First-principles data

When a boron atom occupying a carbon lattice site in zinc-blende TiC (1 in 16) is calculated with GGA-PBE (remark: doubtful), the total magnetization of the cell is 0.332 Bohr magnetons and the largest on-site spin moment is 0.065 Bohr magnetons. We ran r²SCAN on the (100) Li₃PS₄ surface [I4̄2m, #121] (14.0 Å film) and found that its calculated band gap is 2.32 eV. When a free-standing 2D crystal of TiS₂ [P3̄m1, #164] (5 layers) is calculated with LDA, the cleavage energy E_cl is 0.40 J/m2. We ran GGA-PBEsol on ZnGeO₃ [Cm, #8] and found that its cell volume per atom is 10.9 Å^3/atom.